Q: What does r2SCAN meta-GGA give for BaHfB2O6 [No. 148]?
A: The heat of formation is -3.21 eV/atom.

Task: estimate the r2SCAN meta-GGA result for Sc2SeS2 [Fddd].
Answer: heat of formation -2.12 eV/atom

Q: What does r2SCAN+rVV10 give for Ta9Co2S6 [No. 189]?
A: The heat of formation is -0.83 eV/atom.

Q: What does r2SCAN+rVV10 give for SnIn2CdAs4 [No. 121]?
A: The heat of formation is -0.27 eV/atom.

Q: What does r2SCAN+rVV10 give for PrTlTe2 [No. 166]?
A: The heat of formation is -1.26 eV/atom.

Task: estimate the r2SCAN+rVV10 result for GaNdSi2O7 [No. 14].
Answer: heat of formation -3.08 eV/atom

Q: What does r2SCAN meta-GGA give for Pd2TmSi [No. 62]?
A: The heat of formation is -1.03 eV/atom.

Q: What does r2SCAN meta-GGA give for Cd3Sr2 [No. 63]?
A: The heat of formation is -0.34 eV/atom.

Q: What does HSEsol give for AlBi7K16Cl40 [No. 8]?
A: The heat of formation is -1.66 eV/atom.

Task: estimate the r2SCAN+rVV10 result for Ca2HfO4 [Pbca].
Answer: heat of formation -3.54 eV/atom

Task: estimate the r2SCAN meta-GGA result for CoSc2Ge2 [No. 12].
Answer: heat of formation -0.76 eV/atom

Task: estimate the revTPSS result for CuPd3Ca4 [No. 25].
Answer: heat of formation -0.42 eV/atom

Q: What does r2SCAN meta-GGA give for Ti4WC5 [I4/m]?
A: The heat of formation is -0.84 eV/atom.

Task: estimate the r2SCAN meta-GGA result for Mo3OsTi4Cu24Se32 [No. 121].
Answer: heat of formation -0.50 eV/atom

Task: estimate the r2SCAN meta-GGA result for Ti16Na7O32 [No. 121].
Answer: heat of formation -3.01 eV/atom

Q: What does r2SCAN meta-GGA give for Ta2W3Mo2 [R-3m]?
A: The heat of formation is -0.13 eV/atom.

Q: What does HSE06 hybrid DFT give for Ga3O7P [No. 160]?
A: The heat of formation is -2.11 eV/atom.

Q: What does r2SCAN+rVV10 give for hcp scandium [No. 194]?
A: The heat of formation is 0.00 eV/atom.

Q: What does r2SCAN+U give for Fe4CoZnO8 [No. 160]?
A: The heat of formation is -1.64 eV/atom.

Task: estimate the r2SCAN meta-GGA result for BaGeAs2O8 [No. 12].
Answer: heat of formation -1.89 eV/atom

Task: estimate the r2SCAN meta-GGA result for BiGd3O3 [No. 12].
Answer: heat of formation -2.96 eV/atom

Task: estimate the r2SCAN+rVV10 result for K4BaI6 [R-3c].
Answer: heat of formation -1.73 eV/atom

Task: estimate the r2SCAN meta-GGA result for Pd7In5 [C2/m].
Answer: heat of formation -0.55 eV/atom

Q: What does GGA-PBEsol give for CuIr2La6 [No. 162]?
A: The heat of formation is -0.29 eV/atom.

Q: What does r2SCAN meta-GGA give for CoGa2 [P4/mmm]?
A: The heat of formation is -0.20 eV/atom.

Task: estimate the r2SCAN meta-GGA result for Cu2MgCa2 [No. 15].
Answer: heat of formation -0.10 eV/atom

Q: What does r2SCAN+rVV10 give for Pr3CBr5 [P-1]?
A: The heat of formation is -1.81 eV/atom.

Q: What does r2SCAN+rVV10 give for ZnIn2SnSb4 [I-42m]?
A: The heat of formation is -0.14 eV/atom.

Task: estimate the r2SCAN meta-GGA result for Gd3La [No. 194].
Answer: heat of formation 0.01 eV/atom

Q: What does r2SCAN meta-GGA give for Y3Ag2Al3 [Cmcm]?
A: The heat of formation is -0.45 eV/atom.

Task: estimate the r2SCAN+U+rVV10 result for NiMgSiO4 olivine.
Answer: heat of formation -2.58 eV/atom

Q: What does r2SCAN meta-GGA give for ZnLa16Si11 [No. 81] (without spin polarization)?
A: The heat of formation is -0.70 eV/atom.